First-principles data

| Formula | Case | Method | Remark | Adsorption energy before reaction (negative if bound) [eV] |
|---|---|---|---|---|
| hydroxylated low-cristobalite SiO2(101) with 4.9 non-geminal silanols per nm² | etch step (*CH2)2(*O)SiF + H(g) → (*CH2)(*O)SiF• + *CH3 (H• breaking the Si-C back bond, from the C side; CH2 in place of two of the site's O neighbours), 1.63 nm² cell | r2SCAN+rVV10 | not checked against measurements | -0.08 |
| Si(100)-(2×1):Br with one Br on each dimer atom | etch step Br2(g) → Br (near the surface, with no covalent bond to it) + Br (on its neighbour Si), with none of the surface's bonds parted, where Br isn't free, but shares its unpaired electron with Br, 2.9 Å away (the first reaction of Br2 near the Si-Si back bond of (*Si)2(*SiBr)SiBr), 1.18 nm² cell | r2SCAN+rVV10 | not checked against measurements | -0.25 |